Simulation summary

orthorhombic Pb₃S₂Se (001) [No. 71] (slab thickness = 19.0 Å) was studied in r2SCAN, where its EA equals 4.0 eV.
Within PBE, monoclinic GeSiO₄ (001) [No. 4] (slab thickness = 7.1 Å) is found to have an EA of 5.2 eV.
Within HSE06, a sheet of AlBN2 is found to have an EA of 1.6 eV.
zinc-blende cadmium sulphide (110) (slab thickness = 18.8 Å) was studied in SCAN, where its EA equals 4.6 eV. As measured, CdS (P63mc) has an electron affinity of 4.5 eV.
orthorhombic HfTiNi₂Sn₂ (110) [No. 31] (slab thickness = 11.5 Å) was studied in PBE, where its EA equals 4.1 eV.
Within PBE, anti-CdCl2-type caesium oxide (112̄0) (slab thickness = 6.2 Å) is found to have an EA of 1.6 eV. In experiments on Cs2O (R-3m), the electron affinity is 0.6 eV (approximate).
Within LDA, the (010) surface of SnGe2N4 [P21/m] (4.8 Å film) is found to have an EA of 6.0 eV.
Within PBEsol, the (010) surface of orthorhombic indium(I) iodide (InI) [No. 63] (slab thickness = 6.2 Å) is found to have an EA of 2.8 eV.
Within rSCAN, a sheet of monoclinic Hf₃ZrS₄Se₄ [No. 6] (2-layer-thick film) is found to have an EA of 5.3 eV.
A sheet of δ-gallium selenide [No. 186] (2-layer-thick film) was studied in r2SCAN+D3(BJ), where its EA equals 3.7 eV. In experiments on GaSe (phase not stated), the electron affinity is 3.35 eV.
The (100) surface of anatase-type ZrO2 [I41/amd] (10.1 Å film) was studied in HSE06@PBE, where its EA equals 2.1 eV. Measurements on ZrO2 (phase not stated) find an electron affinity of 2.07 eV.
orthorhombic Na₃PN₂O₆ (010) [No. 44] (slab thickness = 5.2 Å) was studied in revPBE, where its EA equals 2.3 eV.
Within HSEsol, trigonal In₂AlSb₃ (112̄0) [No. 156] (slab thickness = 9.0 Å) is found to have an EA of 3.9 eV.
Within r2SCAN, the (110) surface of tetragonal tin diselenide (SnSe₂) [No. 122] (slab thickness = 17.8 Å) is found to have an EA of 4.8 eV. In the lab, SnSe2 (P-3m1) shows an electron affinity of 5.18 eV (n-type).
The (010) surface of Cd2HgS2Se [Cm] (8.3 Å film) was studied in HSE06@PBE, where its EA equals 4.3 eV.
The (100) surface of monoclinic indium(III) oxide (In₂O₃) [No. 12] (slab thickness = 19.3 Å) was studied in PBE, where its EA equals 5.6 eV. When In2O3 (Ia-3) is measured, the electron affinity is 4.45 eV.